First-principles data

When rhombohedral TaWC2 [R-3m, No. 166] (under +3.38% shear between [11-20] and [0001]) is calculated with DFT-LDA, the mean distance to the closest neighbouring atom is 2.152 Å, the smallest first-neighbour distance of tungsten is 2.146 Å and the longest center-to-vertex distance in the W coordination polyhedron is 2.208 Å. When tetragonal AgLiMnS2 [I-4m2, No. 119] (in the AgLiZnS2 lattice) is calculated with DFT (PBEsol), the mean distance to the closest neighbouring atom is 2.497 Å and the mean bond length between the Mn site and its 8 nearest neighbours is 2.492 Å. When ZrTiSi4 [F222] (+1.5% shear strain between [100] and [010]) is calculated with DFT (PBEsol), the mean distance to the closest neighbouring atom is 2.585 Å, the smallest first-neighbour distance of silicon is 2.569 Å and the longest center-to-vertex distance in the Si coordination polyhedron is 3.301 Å. When a sheet of PbPtSe4 is calculated with DFT (PBE), the mean distance to the closest neighbouring atom is 2.589 Å, the geometric thickness (center to center of the outermost atoms) is 3.096 Å, the lattice parameter along the a axis is 3.861 Å, the cell length b is 6.760 Å and the mean bond length between the Pb site and its 6 nearest neighbours is 2.831 Å. When cubic CaB6 [Pm-3m, No. 221] (biaxially strained by +2.4% in the (110) plane, cell otherwise fixed) is calculated with DFT (PBE), the mean distance to the closest neighbouring atom is 1.902 Å, the smallest first-neighbour distance of boron is 1.701 Å and the longest center-to-vertex distance in the B coordination polyhedron is 1.774 Å. We ran DFT (PBE) on tetragonal MnAl2Te4 [I-42m, No. 121] (under +5.4% shear between [001] and [100]) and found that its mean distance to the closest neighbouring atom is 2.663 Å, its smallest first-neighbour distance of manganese is 2.704 Å and its longest center-to-vertex distance in the Mn coordination polyhedron is 2.727 Å. We ran PBE+D3(BJ) on tetragonal BaSrO20 [P422, No. 89] (uniaxially strained by +2% along [110], zero transverse strain) and found that its mean distance to the closest neighbouring atom is 1.401 Å, its smallest first-neighbour distance of oxygen is 1.233 Å and its longest center-to-vertex distance in the O coordination polyhedron is 1.278 Å. We ran DFT (PBEsol) on a sheet of As2Se3 (in-plane ε_xx = ε_yy = +0.8%) and found that its mean distance to the closest neighbouring atom is 2.402 Å, its geometric thickness (center to center of the outermost atoms) is 2.929 Å, its smallest first-neighbour distance of selenium is 2.386 Å and its longest center-to-vertex distance in the Se coordination polyhedron is 2.468 Å. When rhombohedral In2SSeTe [R3m, No. 160] (in the Sb2SSeTe lattice) is calculated with PBE+D3(BJ), the mean distance to the closest neighbouring atom is 2.799 Å and the mean bond length between the In site and its 6 nearest neighbours is 2.840 Å. We ran DFT (PBE) on cubic PbTiO3 [Pm-3m, No. 221] (in the PbHfO3 lattice) and found that its mean distance to the closest neighbouring atom is 2.248 Å and its mean bond length between the Ti site and its 6 nearest neighbours is 2.076 Å. We ran DFT (PBEsol) on wurtzite InN (biaxially strained by +3% in the (0001) plane, cell otherwise fixed) and found that its mean distance to the closest neighbouring atom is 2.198 Å, its smallest first-neighbour distance of nitrogen is 2.198 Å and its longest center-to-vertex distance in the N coordination polyhedron is 2.205 Å. When orthorhombic Pb2ZrTiO6 [Imm2, No. 44] (under +1.5% shear between [010] and [001]) is calculated with DFT (PBE), the mean distance to the closest neighbouring atom is 2.048 Å, the smallest first-neighbour distance of zirconium is 2.007 Å and the longest center-to-vertex distance in the Zr coordination polyhedron is 2.270 Å. When tetragonal LiAgSe [P4/nmm, No. 129] (in the LiAgS lattice) is calculated with DFT (PBEsol), the mean distance to the closest neighbouring atom is 2.514 Å and the mean bond length between the Se site and its 9 nearest neighbours is 2.613 Å. We ran DFT (PBEsol) on orthorhombic HfVO4 [Cmmm, No. 65] (uniaxially strained by +1.6% along [100], zero transverse strain) and found that its mean distance to the closest neighbouring atom is 1.969 Å, its smallest first-neighbour distance of oxygen is 1.946 Å and its longest center-to-vertex distance in the O coordination polyhedron is 2.087 Å. When ZrSnO4 [C2] (on the lattice of GeSnO4) is calculated with DFT (PBEsol) (remark: doubtful), the mean distance to the closest neighbouring atom is 1.933 Å and the mean bond length between the Zr site and its 4 nearest neighbours is 1.944 Å. When Si5GeN8 [Pm] (+1.5% biaxial strain in the (001) plane, other dimensions held) is calculated with DFT (PBE), the mean distance to the closest neighbouring atom is 1.763 Å, the smallest first-neighbour distance of silicon is 1.734 Å and the longest center-to-vertex distance in the Si coordination polyhedron is 1.787 Å. We ran r2SCAN meta-GGA on tetragonal Sr2AlNbO6 [P4/mmm, No. 123] (uniaxially strained by +1.5% along [100], zero transverse strain) and found that its mean distance to the closest neighbouring atom is 2.089 Å, its smallest first-neighbour distance of oxygen is 1.941 Å and its longest center-to-vertex distance in the O coordination polyhedron is 1.995 Å. We ran PBE+D3(BJ) on Al2SeS [P-6m2] (on the lattice of Ga2SeS) and found that its mean distance to the closest neighbouring atom is 2.391 Å and its mean bond length between the Al site and its 4 nearest neighbours is 2.433 Å. We ran DFT (PBE) on Al2S3 [R-3c] (+3% biaxial strain in the (0001) plane, other dimensions held) and found that its mean distance to the closest neighbouring atom is 2.451 Å, its smallest first-neighbour distance of sulfur is 2.451 Å and its longest center-to-vertex distance in the S coordination polyhedron is 2.504 Å. When monoclinic Nb2CN [C2/m, No. 12] (uniaxially strained by +4.5% along [100], zero transverse strain) is calculated with r2SCAN meta-GGA, the mean distance to the closest neighbouring atom is 2.193 Å, the smallest first-neighbour distance of nitrogen is 2.163 Å and the longest center-to-vertex distance in the N coordination polyhedron is 2.462 Å. When tetragonal NbTiC2 [P4/mmm, No. 123] (in the HfTiC2 lattice) is calculated with DFT (PBE), the mean distance to the closest neighbouring atom is 2.254 Å and the mean bond length between the Nb site and its 6 nearest neighbours is 2.259 Å. We ran DFT (PBEsol) on YSc2InN4 [I4/mmm] (+2.25% uniaxial strain along [100], other dimensions held) and found that its mean distance to the closest neighbouring atom is 2.302 Å, its smallest first-neighbour distance of scandium is 2.301 Å and its longest center-to-vertex distance in the Sc coordination polyhedron is 2.373 Å. When InGaNSb [Cm] (on the lattice of InAlNSb) is calculated with rVV10, the mean distance to the closest neighbouring atom is 2.227 Å and the average first-shell bond length around the Ga site is 1.961 Å. We ran DFT (PBEsol) on tetragonal LuAg2 [I4/mmm, No. 139] (in the ScAg2 lattice) and found that its mean distance to the closest neighbouring atom is 2.864 Å and its mean bond length between the Lu site and its 10 nearest neighbours is 2.896 Å.